1. TiIr7 (Fm-3m): optB86b-vdW V/N 14 Å3/atom
2. CdHg3ZnS5 (R3m): DFT (PBEsol) ΔE_f -0.4 eV atom⁻¹
3. NiPt2Cu (Pmmm): HSE06 hybrid DFT ΔE_f -0.3 eV atom⁻¹
4. In3AlAs3Sb (Pm): DFT (PBEsol) incompressibility 55 GPa
5. Mg2Pb3S3Se2 (R-3m), (10-10)-plane biaxial strain: +1%: HSE06 hybrid DFT (remark: without LO-TO splitting) ω_max(Γ) 303 1/cm
6. La2PdCuGe2 (P-6m2), +1.6% uniaxial strain along [1-100]: optB88-vdW N(E) within ~0.2 eV of E_F 0.607 states/eV per atom
7. ordered AlAs0.8Sb0.2 (Imm2): r2SCAN+D3(BJ)-ATM average electron effective mass 0.32 m₀
8. HfV2S4Se2 (P-3m1): HSE06+SOC largest single-site spin moment (m_max) 1.345 μ_B, magnitude of the largest atomic orbital magnetic moment 0.017 μ_B
9. AlBN2 (Pm): r2SCAN+rVV10 minimum first-shell coordination distance d_min of B 1.370 Å, longest B bond length in the first coordination shell 1.370 Å
10. Ga3AlAsBi3 (Pmm2), at the lattice parameters of Ga3AlAsSb3: r2SCAN meta-GGA N(E) within ~0.2 eV of E_F 0.015 states/eV per atom
11. HgZn3STe3 (R3m): HISS V/N 28 Å3/atom
12. Ba3N2 (R-3c): DFT (PBEsol) V/N 25 Å3/atom
13. La2OTe2 (Ibam): DFT (PBEsol) minimum optical phonon frequency ω_min at the Γ point (imaginary modes negative) 63.85 1/cm
14. GeSiC (Imm2), uniaxial strain ε = -3% along [100]: WC theoretical E_g 0.0 eV
15. NbNi6Ge (P-6m2): r2SCAN meta-GGA phonon-limited in-plane resistivity ρ_ab at 300 K 34.21 micro-ohm cm, 300 K lattice-scattering resistivity along c 10.76 micro-ohm cm, λ 0.132, electronic mean free path at T = 300 K 10.64 nm
16. HgTe (F-43m), +2.4% biaxial strain in the (001) plane, other dimensions held: PET-MAD-S 1.6+D3(BJ) (machine-learned potential) total energy per atom referenced to zero strain 9.945 meV per atom, mean in-plane normal stress in the tension-positive convention 1.817 GPa
17. LuIn2Ga2N5 (Imm2): DFT (PBEsol) transverse sound velocity v_t of the polycrystalline aggregate 2.742 km/s, Debye temperature (elastic) 381.0 K
18. ordered AlP0.5As0.5 (R3m): SCAN average electron effective mass 0.32 m₀
19. 1T-TiS2, uniaxial strain ε = -1% along [11-20]: GFN1-xTB (tight binding) (remark: doubtful: it relaxed to a cell whose proportions differ from the given one's by over 8%) minimum optical phonon frequency ω_min at the Γ point (imaginary modes negative) 227.5 1/cm
20. In4GaPAs4 (Imm2), -2.4% uniaxial strain along [010]: BEEF-vdW total energy per atom referenced to zero strain 3.858 meV per atom, σ (uniaxial, tension positive) -1.836 GPa
21. RuNiCuGa (F-43m): PET-OMat-S (machine-learned potential) ΔE_f -0.1 eV atom⁻¹
22. WPt2Ni (I-4m2): DFT (PBEsol) minimum optical phonon frequency ω_min at the Γ point (imaginary modes negative) 128.2 1/cm, phonon-limited in-plane resistivity ρ_ab at 300 K 13.72 micro-ohm cm, 300 K lattice-scattering resistivity along c 33.92 micro-ohm cm, λ 0.318, electronic mean free path at T = 300 K 6.447 nm
23. Sr5Mg (P4/mmm): DFT (PBEsol) Poisson's ratio (Voigt–Reuss–Hill average) 0.315, longitudinal sound speed in the polycrystalline material 2.830 km/s, transverse sound velocity v_t of the polycrystalline aggregate 1.471 km/s, Debye temperature (elastic) 136.3 K
24. ordered HgS0.25Te0.75 (Amm2): Stillinger-Weber (force field) V/N 31 Å3/atom